Computed values

- O₂ on Cl/Rh(111) at an Cl precoverage of 6.0 atoms/nm², 1.01 nm² cell: optB88-vdW//rev-vdW-DF2 (remark: the same calculation in rev-vdW-DF2 missed its lab check on clean surfaces; an adsorbed state may be short-lived) change in adsorption energy from the clean surface (positive if weaker) 0.39 eV
- MoP [P6̄m2], freestanding 0.49 nm (112̄0) film, 3 atomic layers: RPBE on rescaled r2SCAN geometries density of states at the Fermi level 0.340 states/(eV atom)
- In-Ga-Zn oxide (amorphous, 1:1:2 metal atomic ratio), In atom (neighbours O at 2.04, 2.09, 2.14, 2.22 and 2.27 Å; nearest metal Ga at 2.99 Å; 2.83 Å from the defect) at interstitial H (charge +1; as a hydroxyl; nearest metals In at 2.5 Å, In at 2.6 Å, Zn at 2.7 Å, In at 2.8 Å and Zn at 2.8 Å): LAK on r2SCAN geometries (remark: such values missed their lab check, which had only other elements; a learned potential made the glass) quadrupole coupling C_Q of ¹¹⁵In 227 MHz, field-gradient asymmetry η 0.39
- bare non-crystalline InGaZnO₄, Cl atom (in Cl2HSi; bonded to Si, and to Zn of the surface) of reacted SiHCl3 (split into Cl2HSi (on O and Zn) and Cl (on Ga)), coverage 0.86 per nm²: r2SCAN ΔSCF on r2SCAN+rVV10 geometries (remark: not checked against measurements; one small patch, and a learned potential made the glass; other products may be lower) core-level Cl 2p3/2 binding-energy shift (relative to Cl bonded to Si in gaseous SiHCl3) -0.29 eV, initial-state part of the Cl 2p3/2 shift (relative to Cl bonded to Si in gaseous SiHCl3) 1.18 eV, final-state (screening) part of the Cl 2p3/2 shift (relative to Cl bonded to Si in gaseous SiHCl3) -1.47 eV
- β-Ga2O3 (C2/m) with In on 4.17% of the Ga sites (1.6×10²¹ cm⁻³), periodic array of neutral dopants, site beside 6 O, at the undoped r2SCAN lattice, site symmetry m, no spin-orbit coupling: TASK on r2SCAN geometries (remark: the same calculation in HSE06 missed its lab check) calculated change in the band gap on doping (between the host-like band edges) 0.026 eV
- the reaction H2* + O* → OH* + H* on Ru(0001) precovered with 11.8 O per nm², 1.02 nm² cell: harmonic transition-state theory on rev-vdW-DF2 (remark: this method missed its lab check on clean surfaces' barriers) log10 of the backward rate constant in s⁻¹ (300 °C, per site at unit coverages) 1.0
- CuAl2 [I4/mcm], free-standing 0.8 nm thick (100) film, 8 atomic layers, both faces Al-terminated and cut 1.09 Å above the next Al layer, with 3.5 F atoms/nm² adsorbed in an ordered layer on the top face: RPBE on rescaled r2SCAN geometries (remark: not checked against measurements) adsorption energy per F atom (against ½ F2, negative if bound, without zero-point energy) -4.15 eV
- beta-Si₃N₄ (0001) with 6.0 OH and 6.0 NH groups per nm², reaction O-H* + Hf(OiPr)4 → O-Hf(OiPr)3* + iPrOH (Hf(OiPr)4 = tetraisopropoxohafnium), 1.50 nm² cell, gas at 10 Pa: transition-state theory on optB88-vdW//r2SCAN+rVV10 (remark: not checked against measurements; the slab has a lower form) Arrhenius activation energy of desorption of the gaseous product (250 °C) 0.81 eV, log10 of the rate constant of desorption of the gaseous product in s⁻¹ (250 °C) 10.8
- bond scission in Mo(HI)(NH)I₃* to give Mo(NH)I₃* and HI* on a β-Mo₂N(001) slab terminated by Mo and N atoms: r2SCAN+rVV10//rev-vdW-DF2 (remark: this method puts whole depositions too far uphill; the program warned about an electronic state) reaction energy (each species adsorbed separately) -0.40 eV
- monoclinic HfO₂ [P2₁/c], N at an interstitial site, net spin 0 μB at charge +3 and 1 μB at charge +2: r2SCAN (remark: this method missed its lab check) transition level above valence band (+3/+2) 0.23 eV, transition level below conduction band (+3/+2) 4.36 eV
- gaseous RhF(CO)2, name: dicarbonylfluororhodium: ωB97X-D3(BJ) zero-point energy 0.516 eV, lowest harmonic wavenumber 99 cm-1, highest harmonic wavenumber 2208 cm-1
- an extra Sn atom in amorphous Si3N4, Fermi level at mid-gap: r2SCAN+rVV10 on r2SCAN geometries (remark: not checked against measurements; a learned potential made the glass; no lower charge was tried; the guest binds to a flaw of the glass in some cells) most stable charge state 0.00 e
- the gas-phase dissociative electron attachment e⁻ + C4F10 → C2F5⁻ + C2F5, parent molecule: decafluorobutane: PBE0-D3(BJ)//ωB97X-D3(BJ) (remark: not checked against measurements) thermochemical threshold energy at 0 K 1.80 eV
- SiH₂OCH(CH₃)₂* → CH₃CH(CH₃)O* + SiH₂* on Si-terminated C54-TiSi₂(111): r2SCAN+rVV10//rev-vdW-DF2 (remark: the same calculation in rev-vdW-DF2 missed its lab check) activation barrier from the adsorbed reactant 0.38 eV
- RuSiTi [Ima2], r2SCAN structure, axes c < a < b: HSE06 + Boltzmann transport with a constant relaxation time (remark: the same calculation in r2SCAN missed its lab check on Hall coefficients for a constant mean free path; a component's sign depends on the scattering that is assumed; so anisotropic that a polycrystal's value can lie far from the mean) ordinary weak-field Hall coefficient at 295 K (negative if electron-like) (field along a) -14.2 ×10⁻¹⁰ m³/C, ordinary weak-field Hall coefficient at 295 K (negative if electron-like) (field along b) 11.8 ×10⁻¹⁰ m³/C, ordinary weak-field Hall coefficient at 295 K (negative if electron-like) (field along c) -7.92 ×10⁻¹⁰ m³/C, ordinary weak-field Hall coefficient at 295 K (negative if electron-like) (averaged over directions) -3.43 ×10⁻¹⁰ m³/C
- gas-phase reaction NiCp2 + H2 → NiCpH + CpH: ωB97M-V//PBE0-D3(BJ) (remark: not checked against measurements; oxidative addition wasn't searched) activation enthalpy at 298 K (one step, from separated reactants) 162.5 kJ/mol, Gibbs energy of activation at 298 K and 1 bar (one step, from separated reactants) 190 kJ/mol, Gibbs energy of activation at 500 K and 1 bar (one step, from separated reactants) 210 kJ/mol, Gibbs energy of activation at 700 K and 1 bar (one step, from separated reactants) 231 kJ/mol